DFT results

crystal, symmetry, theory, remark, computed band gap Eg [eV]
KLiCeSe3, P21/m, hybrid DFT (HSE06), -, 1.83
DyBiBr6, C2, hybrid DFT (HSE06), 4f levels left out, 4.39
Mg2HfZn9, R-3m, DFT (r2SCAN), -, 0.00
RbCaCoBr5, C2/c, r²SCAN+U+rVV10, -, 3.41
Sr5(BO3)3Br, C2221, hybrid DFT (HSE06), -, 5.63
SrCaYBiO6, P-1, hybrid DFT (HSE06), -, 3.82
Rb3Ag2MnCl9, P-3m1, hybrid DFT (HSE06), -, 0.00
Pd6Ag2S, Fm-3m, DFT (r2SCAN), -, 0.00
Nb2Mn4Al3C3, C2/c, DFT (r2SCAN), -, 0.00
LaAgZn, Pnma, DFT (r2SCAN), -, 0.00
NH4PdCl3, P-4m2, hybrid DFT (HSE06), -, 1.28
CsTmP4O12·6H2O, C2/c, hybrid DFT (HSE06), 4f levels left out, 7.44
YbBi2S4, Pnma, hybrid DFT (HSE06), -, 1.12
CaPdAl, Pnma, DFT (r2SCAN), -, 0.00
LaCrPuO6, P-31c, hybrid DFT (HSE06), -, 1.87
Ti3Fe4As4, Pm, hybrid DFT (HSE06), -, 0.00